DFT results

compound & case & functional & remark & result \\
\hline
Si dangling bond back-bonded to three C atoms near the interface of SiO2 on the polar (0001) and (000-1) faces of 4H-SiC & 0.8 Å into the 4H-SiC from interface 1, the Si face, (0001), of 4H-SiC against SiO2, total charge 0, reaction: Si-H → H in one of that atom's back bonds & HISS & one path at one site in one model; the same calculation in HSE06 missed its lab check & forward activation energy 3.60 eV; activation energy for the reverse reaction, E_a,r 0.30 eV; reaction energy 3.30 eV \\
three-coordinated Si dangling-bond site (all three neighbours O) near the interface of SiO2 on a Si(001) substrate, interface model 2 & 2.6 Å into the amorphous SiO2 from interface 1, total charge 0, reaction: Si• + HF → Si-F + H & RPBE & one path at one site in one model; the released atom ends up bonded, not free; the reactants have a lower arrangement; not checked against measurements & forward activation energy 0.15 eV \\